Calculated properties

Within HSE06 hybrid DFT, orthorhombic LaFeO3 (Pnma) is found to have a net magnetic moment of 0.00 μB per atom. In experiments on it, the saturation moment per atom is 0.0088 μB (orthorhombic perovskite, single crystal, in a saturating field, weak ferromagnetic moment of canted antiferromagnet, bulk).